First-principles data

gaseous AlC4Cl2H10NO in the saturated vapor over solid Al2(dmae)2Cl4 (molecular crystal, space group P21/c, 2 formula units per primitive cell, hypothetical packing copied from the Ga analogue) was studied in PBE0-D4//rev-vdW-DF2 (remark: the same calculation in rev-vdW-DF2 missed its lab check on differences between like compounds; melting and decomposition are ignored; this method overstates metal-organics' vapor pressures, on average over tenfold), where its mol. frac. at temp. where VP is 1 Torr equals 0.00056.
gaseous WSF4 in the saturated vapor over solid WSF4 (chain structure, space group Pca21, 8 formula units per primitive cell) was studied in r²SCAN-D4//rev-vdW-DF2 (remark: the same calculation in rev-vdW-DF2 missed its lab check on differences between like compounds; melting and decomposition are ignored), where its mol. frac. at temp. where VP is 1 Torr equals 1.
Within r²SCAN-D4//rev-vdW-DF2, gaseous Mo2Cl10 in the saturated vapor over solid Mo2Cl10 (molecular crystal, space group C2/m, 3 formula units per primitive cell) (remark: the same calculation in rev-vdW-DF2 missed its lab check on differences between like compounds; melting and decomposition are ignored; the crystal's vibrations may need more k-points; the crystal's electronic state is unsure) is found to have a mol. frac. at temp. where VP is 1 Torr of 0.00014.
gaseous Ga2(C2H7N2)2(Me)4 in the saturated vapor over solid Ga2(C2H7N2)2(Me)4 (C2H7N2 has SMILES CN(C)[NH-]) (molecular crystal, space group P-1, 1 formula unit per primitive cell) was studied in r²SCAN+rVV10//rev-vdW-DF2 (remark: the same calculation in rev-vdW-DF2 missed its lab check on differences between like compounds; melting and decomposition are ignored), where its mol. frac. at temp. where VP is 1 Torr equals 1.
gaseous MgC11H21NO3 in the saturated vapor over solid Mg2(dmamp)2(acac)2 (molecular crystal, space group P-1, 1 formula unit per primitive cell) was studied in r²SCAN-D4//rev-vdW-DF2 (remark: the same calculation in rev-vdW-DF2 missed its lab check on differences between like compounds; melting and decomposition are ignored; this method overstates metal-organics' vapor pressures, on average over tenfold), where its mol. frac. at temp. where VP is 1 Torr equals 5.9e-10.
Within PBE0-D4//rev-vdW-DF2, gaseous InC8H18NO in the saturated vapor over solid In2(C6H12NO)2(Me)4 (C6H12NO has SMILES CC([O-])=NC(C)(C)C) (molecular crystal, space group P-1, hypothetical packing copied from the Al analogue) (remark: the same calculation in rev-vdW-DF2 missed its lab check on differences between like compounds; melting and decomposition are ignored; this method overstates metal-organics' vapor pressures, on average over tenfold) is found to have a mol. frac. at temp. where VP is 1 Torr of 0.29.
gaseous Cr2F4O4 in the saturated vapor over solid CrO2F2 (layered structure, space group P21/c, 4 formula units per primitive cell) was studied in PBE0-D4//rev-vdW-DF2 (remark: the same calculation in rev-vdW-DF2 missed its lab check on differences between like compounds; melting and decomposition are ignored; the volume may be wrong, to judge by measurements; the crystal's bond lengths may be wrong, to judge by measurements), where its mol. frac. at temp. where VP is 1 Torr equals 5.6e-28.
gaseous WBr4S in the saturated vapor over solid W2Br8S2 (molecular crystal, space group P21/c, 2 formula units per primitive cell) was studied in r²SCAN+rVV10//rev-vdW-DF2 (remark: the same calculation in rev-vdW-DF2 missed its lab check on differences between like compounds; melting and decomposition are ignored; the crystal's vibrations may need more k-points), where its mol. frac. at temp. where VP is 1 Torr equals 1.